With HSE06 + spin-orbit coupling, we obtain for CB electrons in cubic sodium calcium iridium hydride NaCaIrH6 (F-43m) a 900 K Seebeck coefficient when doped to 1e+18 carriers per cubic centimeter of -649 uV/K, a 900 K Seebeck coefficient when doped to 1e+19 carriers per cubic centimeter of -451 uV/K, a 900 K Seebeck coefficient when doped to 1e+20 carriers per cubic centimeter of -257 uV/K and a 900 K Seebeck coefficient when doped to 1e+21 carriers per cubic centimeter of -95 uV/K.
Calculations on hole carriers in tetragonal barium platinum selenide Ba5PtSe4 (I4/mmm) with r²SCAN + spin-orbit coupling (remark: The undoped crystal's own electrons and holes change the coefficient by 10 μV/K or more up to 10¹⁸ per cm³ at 900 K, and the second set's often at heavier doping and lower temperature too. Those values hang on the gap, and on giving electrons and holes the same relaxation time. r2SCAN usually makes a gap too narrow. HSE06 gives these bands a gap of 1.75 eV) yield a 900 K Seebeck coefficient when doped to 1e+18 carriers per cubic centimeter of 767 uV/K, a 900 K Seebeck coefficient when doped to 1e+19 carriers per cubic centimeter of 592 uV/K, a 900 K Seebeck coefficient when doped to 1e+20 carriers per cubic centimeter of 394 uV/K and a 900 K Seebeck coefficient when doped to 1e+21 carriers per cubic centimeter of 206 uV/K.
With r²SCAN + spin-orbit coupling, we obtain for holes in PbPdO2 (Imma) (remark: The undoped crystal's own electrons and holes change the coefficient by 10 μV/K or more up to 10¹⁹ per cm³ at 300 K, up to 10²⁰ at 600 K and up to 10²⁰ at 900 K, and the second set's often at heavier doping and lower temperature too. Those values hang on the overlap, and on giving electrons and holes the same relaxation time. r2SCAN can close a real gap. HSE06 gives these bands a gap of 0.94 eV) a 900 K Seebeck coefficient when doped to 1e+18 carriers per cubic centimeter of 11 uV/K, a 900 K Seebeck coefficient when doped to 1e+19 carriers per cubic centimeter of 21 uV/K and a 900 K Seebeck coefficient when doped to 1e+20 carriers per cubic centimeter of 86 uV/K.
With HSE06 + spin-orbit coupling, we obtain for holes in Ba2Al2O5 (Imma) a 900 K Seebeck coefficient when doped to 1e+18 carriers per cubic centimeter of 817 uV/K, a 900 K Seebeck coefficient when doped to 1e+19 carriers per cubic centimeter of 618 uV/K, a 900 K Seebeck coefficient when doped to 1e+20 carriers per cubic centimeter of 420 uV/K and a 900 K Seebeck coefficient when doped to 1e+21 carriers per cubic centimeter of 223 uV/K.
With r²SCAN + spin-orbit coupling, we obtain for holes in SrCdBi2 (I4/mmm) (remark: The undoped crystal's own electrons and holes change the coefficient by 10 μV/K or more up to 10²⁰ per cm³ at 300 K, up to 10²¹ at 600 K and up to 10²¹ at 900 K, and the second set's often at heavier doping and lower temperature too. Those values, of which some even have their sign reversed, hang on the overlap, and on giving electrons and holes the same relaxation time. r2SCAN can close a real gap. HSE06 gives these bands no gap) a 900 K Seebeck coefficient when doped to 1e+18 carriers per cubic centimeter of -75 uV/K, a 900 K Seebeck coefficient when doped to 1e+19 carriers per cubic centimeter of -75 uV/K, a 900 K Seebeck coefficient when doped to 1e+20 carriers per cubic centimeter of -74 uV/K and a 900 K Seebeck coefficient when doped to 1e+21 carriers per cubic centimeter of -14 uV/K.
Calculations on CB electrons in monoclinic Rb2SiS3 (C2/m) with r²SCAN + spin-orbit coupling yield a 900 K Seebeck coefficient when doped to 1e+18 carriers per cubic centimeter of -650 uV/K, a 900 K Seebeck coefficient when doped to 1e+19 carriers per cubic centimeter of -452 uV/K, a 900 K Seebeck coefficient when doped to 1e+20 carriers per cubic centimeter of -258 uV/K and a 900 K Seebeck coefficient when doped to 1e+21 carriers per cubic centimeter of -83 uV/K.
Calculations on CB electrons in tetragonal potassium cadmium antimonide KCdSb (P4/nmm) with HSE06 + spin-orbit coupling yield a 900 K Seebeck coefficient when doped to 1e+18 carriers per cubic centimeter of -73 uV/K, a 900 K Seebeck coefficient when doped to 1e+19 carriers per cubic centimeter of -102 uV/K and a 900 K Seebeck coefficient when doped to 1e+20 carriers per cubic centimeter of -110 uV/K.
With r²SCAN + spin-orbit coupling, we obtain for CB electrons in anhydrite-type NaClO4 a 900 K Seebeck coefficient when doped to 1e+18 carriers per cubic centimeter of -573 uV/K, a 900 K Seebeck coefficient when doped to 1e+19 carriers per cubic centimeter of -376 uV/K and a 900 K Seebeck coefficient when doped to 1e+20 carriers per cubic centimeter of -189 uV/K.
With r²SCAN + spin-orbit coupling, we obtain for CB electrons in trigonal BaGaGeH (P3m1) (remark: The undoped crystal's own electrons and holes change the coefficient by 10 μV/K or more up to 10¹⁸ per cm³ at 900 K, and the second set's often at heavier doping and lower temperature too. Those values hang on the gap, and on giving electrons and holes the same relaxation time. r2SCAN usually makes a gap too narrow. HSE06 gives these bands a gap of 0.81 eV) a 900 K Seebeck coefficient when doped to 1e+18 carriers per cubic centimeter of -352 uV/K, a 900 K Seebeck coefficient when doped to 1e+19 carriers per cubic centimeter of -337 uV/K and a 900 K Seebeck coefficient when doped to 1e+20 carriers per cubic centimeter of -209 uV/K.
Calculations on CB electrons in triclinic Na5H7Se4O18 (P-1) with r²SCAN + spin-orbit coupling yield a 900 K Seebeck coefficient when doped to 1e+18 carriers per cubic centimeter of -571 uV/K, a 900 K Seebeck coefficient when doped to 1e+19 carriers per cubic centimeter of -374 uV/K, a 900 K Seebeck coefficient when doped to 1e+20 carriers per cubic centimeter of -186 uV/K and a 900 K Seebeck coefficient when doped to 1e+21 carriers per cubic centimeter of -47 uV/K.
Calculations on CB electrons in T2-MgAl2C2 with HSE06 + spin-orbit coupling yield a 900 K Seebeck coefficient when doped to 1e+18 carriers per cubic centimeter of -671 uV/K, a 900 K Seebeck coefficient when doped to 1e+19 carriers per cubic centimeter of -473 uV/K, a 900 K Seebeck coefficient when doped to 1e+20 carriers per cubic centimeter of -279 uV/K and a 900 K Seebeck coefficient when doped to 1e+21 carriers per cubic centimeter of -112 uV/K.
With r²SCAN + spin-orbit coupling, we obtain for hole carriers in rhombohedral sodium indium oxide NaInO2 (R-3m) a 900 K Seebeck coefficient when doped to 1e+18 carriers per cubic centimeter of 937 uV/K, a 900 K Seebeck coefficient when doped to 1e+19 carriers per cubic centimeter of 739 uV/K, a 900 K Seebeck coefficient when doped to 1e+20 carriers per cubic centimeter of 540 uV/K and a 900 K Seebeck coefficient when doped to 1e+21 carriers per cubic centimeter of 342 uV/K.
Calculations on hole carriers in tetragonal La2Cu2O2SeS (P4mm) with r²SCAN + spin-orbit coupling yield a 900 K Seebeck coefficient when doped to 1e+18 carriers per cubic centimeter of 729 uV/K, a 900 K Seebeck coefficient when doped to 1e+19 carriers per cubic centimeter of 531 uV/K, a 900 K Seebeck coefficient when doped to 1e+20 carriers per cubic centimeter of 334 uV/K and a 900 K Seebeck coefficient when doped to 1e+21 carriers per cubic centimeter of 148 uV/K.
Calculations on CB electrons in hexagonal MgCN2 (P63/mmc) with HSE06 + spin-orbit coupling yield a 900 K Seebeck coefficient when doped to 1e+18 carriers per cubic centimeter of -723 uV/K, a 900 K Seebeck coefficient when doped to 1e+19 carriers per cubic centimeter of -525 uV/K, a 900 K Seebeck coefficient when doped to 1e+20 carriers per cubic centimeter of -329 uV/K and a 900 K Seebeck coefficient when doped to 1e+21 carriers per cubic centimeter of -152 uV/K.
Calculations on holes in In2Ti2O7 (C2/m) with HSE06 + spin-orbit coupling yield a 900 K Seebeck coefficient when doped to 1e+18 carriers per cubic centimeter of 853 uV/K, a 900 K Seebeck coefficient when doped to 1e+19 carriers per cubic centimeter of 655 uV/K, a 900 K Seebeck coefficient when doped to 1e+20 carriers per cubic centimeter of 456 uV/K and a 900 K Seebeck coefficient when doped to 1e+21 carriers per cubic centimeter of 258 uV/K.
With HSE06 + spin-orbit coupling, we obtain for CB electrons in guanajuatite (Bi2Se3) a 900 K Seebeck coefficient when doped to 1e+18 carriers per cubic centimeter of -497 uV/K, a 900 K Seebeck coefficient when doped to 1e+19 carriers per cubic centimeter of -416 uV/K, a 900 K Seebeck coefficient when doped to 1e+20 carriers per cubic centimeter of -224 uV/K and a 900 K Seebeck coefficient when doped to 1e+21 carriers per cubic centimeter of -76 uV/K.
Calculations on electrons in NaBaBO3 (C2/m) with HSE06 + spin-orbit coupling yield a 900 K Seebeck coefficient when doped to 1e+18 carriers per cubic centimeter of -568 uV/K, a 900 K Seebeck coefficient when doped to 1e+19 carriers per cubic centimeter of -371 uV/K, a 900 K Seebeck coefficient when doped to 1e+20 carriers per cubic centimeter of -184 uV/K and a 900 K Seebeck coefficient when doped to 1e+21 carriers per cubic centimeter of -53 uV/K.
Calculations on holes in In2SbP (I-42d) with r²SCAN + spin-orbit coupling (remark: The undoped crystal's own electrons and holes change the coefficient by 10 μV/K or more up to 10¹⁸ per cm³ at 600 K and up to 10¹⁹ at 900 K, and the second set's often at heavier doping and lower temperature too. Those values, of which some even have their sign reversed, hang on the gap, and on giving electrons and holes the same relaxation time. r2SCAN usually makes a gap too narrow. HSE06 gives these bands a gap of 0.69 eV) yield a 900 K Seebeck coefficient when doped to 1e+18 carriers per cubic centimeter of -49 uV/K, a 900 K Seebeck coefficient when doped to 1e+19 carriers per cubic centimeter of 379 uV/K, a 900 K Seebeck coefficient when doped to 1e+20 carriers per cubic centimeter of 237 uV/K and a 900 K Seebeck coefficient when doped to 1e+21 carriers per cubic centimeter of 104 uV/K.
With r²SCAN + spin-orbit coupling, we obtain for CB electrons in B-Nb2O5 (C2/c) a 900 K Seebeck coefficient when doped to 1e+18 carriers per cubic centimeter of -796 uV/K, a 900 K Seebeck coefficient when doped to 1e+19 carriers per cubic centimeter of -598 uV/K, a 900 K Seebeck coefficient when doped to 1e+20 carriers per cubic centimeter of -401 uV/K and a 900 K Seebeck coefficient when doped to 1e+21 carriers per cubic centimeter of -212 uV/K.
Calculations on electrons in Zn2TeS (P-4m2) with r²SCAN + spin-orbit coupling yield a 900 K Seebeck coefficient when doped to 1e+18 carriers per cubic centimeter of -420 uV/K, a 900 K Seebeck coefficient when doped to 1e+19 carriers per cubic centimeter of -231 uV/K and a 900 K Seebeck coefficient when doped to 1e+20 carriers per cubic centimeter of -93 uV/K.
Calculations on CB electrons in tetragonal yttrium iridium silicide YIrSi3 (I4mm) with r²SCAN + spin-orbit coupling (remark: The undoped crystal's own electrons and holes change the coefficient by 10 μV/K or more up to 10²¹ per cm³ at 300 K, up to 10²¹ at 600 K and up to 10²¹ at 900 K, and the second set's often at heavier doping and lower temperature too. Those values, of which some even have their sign reversed, hang on the overlap, and on giving electrons and holes the same relaxation time. HSE06 gives these bands no gap) yield a 900 K Seebeck coefficient when doped to 1e+18 carriers per cubic centimeter of 4 uV/K, a 900 K Seebeck coefficient when doped to 1e+19 carriers per cubic centimeter of 4 uV/K, a 900 K Seebeck coefficient when doped to 1e+20 carriers per cubic centimeter of 4 uV/K and a 900 K Seebeck coefficient when doped to 1e+21 carriers per cubic centimeter of 3 uV/K.
With HSE06 + spin-orbit coupling, we obtain for hole carriers in monoclinic aluminum chloride AlCl3 (C2/m) a 900 K Seebeck coefficient when doped to 1e+18 carriers per cubic centimeter of 832 uV/K, a 900 K Seebeck coefficient when doped to 1e+19 carriers per cubic centimeter of 633 uV/K, a 900 K Seebeck coefficient when doped to 1e+20 carriers per cubic centimeter of 436 uV/K and a 900 K Seebeck coefficient when doped to 1e+21 carriers per cubic centimeter of 244 uV/K.
With HSE06 + spin-orbit coupling, we obtain for hole carriers in monoclinic barium silver vanadium sulfide BaAgVS4 (P21/m) a 900 K Seebeck coefficient when doped to 1e+18 carriers per cubic centimeter of 747 uV/K, a 900 K Seebeck coefficient when doped to 1e+19 carriers per cubic centimeter of 548 uV/K, a 900 K Seebeck coefficient when doped to 1e+20 carriers per cubic centimeter of 352 uV/K and a 900 K Seebeck coefficient when doped to 1e+21 carriers per cubic centimeter of 166 uV/K.
Calculations on electrons in IrAl3 (P63/mmc) with HSE06 + spin-orbit coupling yield a 900 K Seebeck coefficient when doped to 1e+18 carriers per cubic centimeter of -8 uV/K, a 900 K Seebeck coefficient when doped to 1e+19 carriers per cubic centimeter of -8 uV/K, a 900 K Seebeck coefficient when doped to 1e+20 carriers per cubic centimeter of -8 uV/K and a 900 K Seebeck coefficient when doped to 1e+21 carriers per cubic centimeter of -8 uV/K.
Calculations on hole carriers in monoclinic Zn(N3)2 (C2) with HSE06 + spin-orbit coupling yield a 900 K Seebeck coefficient when doped to 1e+18 carriers per cubic centimeter of 785 uV/K, a 900 K Seebeck coefficient when doped to 1e+19 carriers per cubic centimeter of 587 uV/K, a 900 K Seebeck coefficient when doped to 1e+20 carriers per cubic centimeter of 390 uV/K and a 900 K Seebeck coefficient when doped to 1e+21 carriers per cubic centimeter of 205 uV/K.
With HSE06 + spin-orbit coupling, we obtain for holes in CaLaON (P4/mmm) a 900 K Seebeck coefficient when doped to 1e+18 carriers per cubic centimeter of 533 uV/K, a 900 K Seebeck coefficient when doped to 1e+19 carriers per cubic centimeter of 452 uV/K, a 900 K Seebeck coefficient when doped to 1e+20 carriers per cubic centimeter of 267 uV/K and a 900 K Seebeck coefficient when doped to 1e+21 carriers per cubic centimeter of 134 uV/K.
With r²SCAN + spin-orbit coupling, we obtain for CB electrons in orthorhombic magnesium titanium nitride MgTiN2 (Pnma) (remark: The undoped crystal's own electrons and holes change the coefficient by 10 μV/K or more up to 10¹⁸ per cm³ at 900 K, and the second set's often at heavier doping and lower temperature too. Those values hang on the gap, and on giving electrons and holes the same relaxation time. r2SCAN usually makes a gap too narrow. HSE06 gives these bands a gap of 1.65 eV) a 900 K Seebeck coefficient when doped to 1e+18 carriers per cubic centimeter of -524 uV/K, a 900 K Seebeck coefficient when doped to 1e+19 carriers per cubic centimeter of -447 uV/K, a 900 K Seebeck coefficient when doped to 1e+20 carriers per cubic centimeter of -255 uV/K and a 900 K Seebeck coefficient when doped to 1e+21 carriers per cubic centimeter of -97 uV/K.
Calculations on hole carriers in trigonal barium strontium oxide Ba2SrO3 (P-3m1) with HSE06 + spin-orbit coupling yield a 900 K Seebeck coefficient when doped to 1e+18 carriers per cubic centimeter of 879 uV/K, a 900 K Seebeck coefficient when doped to 1e+19 carriers per cubic centimeter of 681 uV/K, a 900 K Seebeck coefficient when doped to 1e+20 carriers per cubic centimeter of 483 uV/K and a 900 K Seebeck coefficient when doped to 1e+21 carriers per cubic centimeter of 288 uV/K.
Calculations on electrons in RbLiSO4 (P21/c) with HSE06 + spin-orbit coupling yield a 900 K Seebeck coefficient when doped to 1e+18 carriers per cubic centimeter of -565 uV/K, a 900 K Seebeck coefficient when doped to 1e+19 carriers per cubic centimeter of -368 uV/K and a 900 K Seebeck coefficient when doped to 1e+20 carriers per cubic centimeter of -181 uV/K.
With r²SCAN + spin-orbit coupling, we obtain for CB electrons in orthorhombic Ba5As2O2 (Ima2) a 900 K Seebeck coefficient when doped to 1e+18 carriers per cubic centimeter of -574 uV/K, a 900 K Seebeck coefficient when doped to 1e+19 carriers per cubic centimeter of -380 uV/K, a 900 K Seebeck coefficient when doped to 1e+20 carriers per cubic centimeter of -210 uV/K and a 900 K Seebeck coefficient when doped to 1e+21 carriers per cubic centimeter of -93 uV/K.
With HSE06, we obtain for CB electrons in orthorhombic aluminum molybdenum oxide Al2Mo3O12 (Pbcn) (remark: The electrons are so heavy that they may hop rather than move in bands, which the calculation assumes) a 900 K Seebeck coefficient when doped to 1e+18 carriers per cubic centimeter of -839 uV/K, a 900 K Seebeck coefficient when doped to 1e+19 carriers per cubic centimeter of -641 uV/K, a 900 K Seebeck coefficient when doped to 1e+20 carriers per cubic centimeter of -442 uV/K and a 900 K Seebeck coefficient when doped to 1e+21 carriers per cubic centimeter of -244 uV/K.
Calculations on CB electrons in monoclinic tin fluoride Sn3F8 (P21/c) with HSE06 + spin-orbit coupling yield a 900 K Seebeck coefficient when doped to 1e+18 carriers per cubic centimeter of -706 uV/K, a 900 K Seebeck coefficient when doped to 1e+19 carriers per cubic centimeter of -508 uV/K, a 900 K Seebeck coefficient when doped to 1e+20 carriers per cubic centimeter of -312 uV/K and a 900 K Seebeck coefficient when doped to 1e+21 carriers per cubic centimeter of -127 uV/K.